Calculated properties

According to rev-vdW-DF2, interstitial H in the subsurface of Si-terminated tetragonal MoSi2(112) (H areal density 1.2 nm⁻², energetically preferred site in the top 2.15 Å of the solid) has a height h of H above the top atoms of the bare surface of -2.72 Å, a minimum H–Si interatomic distance of 1.75 Å, a minimum H–Mo interatomic distance of 1.78 Å and a Bader net atomic charge Q(H) of -0.53 e.